Simulation summary

Calculations on the recoil ejection of SiF3 from the surface of clean Si(100)-p(2×2) buckled-dimer surface after addition of 13.5 F atoms per nm² (single trajectory, recoil energy 4.865 eV, whole SiF₃ group kicked along the outward surface normal, 1 Si–Si bond to the surface, group's Si atom 1.24 Å below the topmost atom, 1.18 nm² cell, 0 K) with r2SCAN molecular dynamics yield a PE gain (t = 264.44 fs) of 3.47 eV.

Calculations on the recoil ejection of Br from the surface of initially bare monoclinic HfO2(-111), then modified (O replaced by 2 Br: 3.1 per nm²) (outermost Br atom with 1 Br-Hf bond to the surface, 4.961 eV recoil along the outward surface normal, 1.31 nm² cell, 0 K, single trajectory) with r2SCAN molecular dynamics (remark: the fragment may still share charge with the slab where its flight was stopped) yield a PE gain (t = 15.94 fs) of 0.69 eV, a PE gain (t = 33.5 fs) of 1.59 eV, a PE gain (t = 51.5 fs) of 2.23 eV, a PE gain (t = 72.5 fs) of 2.72 eV and a PE gain (t = 93.49 fs) of 2.97 eV.

With r2SCAN molecular dynamics, we obtain for one impact of a neutral 14 eV Ar atom on (0001) plane of graphite (incident angle 60° (0° = normal), undeflected path 1.74 Å from one C and 1.03 Å from a second, both in the top layer, sample at 0 K, depths referenced to the topmost host atom, negative outward) (remark: one trajectory, not a mean) a PE gain (t = 43.7 fs) of 2.52 eV, a PE gain (t = 51.1 fs) of 2.84 eV, a PE gain (t = 70.3 fs) of 2.75 eV, a PE gain (t = 89.6 fs) of 2.43 eV, a PE gain (t = 108.9 fs) of 2.44 eV and a PE gain (t = 128.1 fs) of 2.62 eV.

With r2SCAN molecular dynamics, we obtain for one impact of a neutral 15 eV He atom on bare W(100) (incident along the normal, on a line that passes 1.18 Å from W at the top and 1.79 Å from W at the top, slab at 0 K, depths below the host's highest atom, negative above it) (remark: one trajectory, not a mean) a PE gain (t = 95.6 fs) of 0.85 eV.

Calculations on one impact of a neutral 14.3 eV Xe atom on adsorbate-free Pt(111) (incident angle 45° (0° = normal), undeflected path 1.71 Å from one Pt and 0.47 Å from a second, both in the top layer, sample at 0 K, depths referenced to the topmost host atom, negative outward) with r2SCAN molecular dynamics (remark: one trajectory, not a mean) yield a PE gain (t = 90.2 fs) of 3.77 eV, a PE gain (t = 108.3 fs) of 4.37 eV, a PE gain (t = 116.3 fs) of 4.87 eV, a PE gain (t = 129.1 fs) of 3.45 eV, a PE gain (t = 168.3 fs) of 3.66 eV and a PE gain (t = 206.7 fs) of 3.99 eV.

Calculations on the recoil ejection of Mo from the surface of adsorbate-free Mo(211) (one recoil event of 7.444 eV, momentum normal to the surface and toward the vacuum, outermost Mo held to the surface by 8 Mo–Mo bonds, 0.97 nm² cell at 0 K) with r2SCAN molecular dynamics yield a PE gain (t = 14.89 fs) of 1.33 eV, a PE gain (t = 28.43 fs) of 2.69 eV, a PE gain (t = 47.36 fs) of 3.96 eV, a PE gain (t = 69.83 fs) of 4.99 eV, a PE gain (t = 92.15 fs) of 5.70 eV and a PE gain (t = 124.73 fs) of 6.26 eV.

Calculations on the recoil ejection of CH3 from the surface of α-cristobalite SiO2(101) with 4.9 OCH3 per nm² (CH₃ with 1 C-O bond to the surface given 6.186 eV of translational energy straight out along the normal, its C starting 1.02 Å under the highest atom, single run in a 1.63 nm² cell at 0 K) with r2SCAN molecular dynamics yield a PE gain (t = 157.25 fs) of 4.86 eV and a PE gain (t = 196.25 fs) of 4.91 eV.